Q: What does WC give for the (111) surface of NaTl-type LiCd (3.9 Å thick layer) (remark: doubtful: it includes the strain energy of another functional's geometry)?
A: The specific surface energy is 0.58 J/m2.